compound, space group, case, theory, E_vac − E_VBM [eV]
AgF6MgNi, "C2/c, no. 15", "(001) surface, terminated by 3 F, with MgNi beneath, from the bulk band edges", DFT-HSE06, 10.66
As4MgSi2Zn, "I-4, no. 82", "(110) surface, As-terminated, with ZnSi beneath, from the bulk band edges", DFT-r2SCAN, 5.45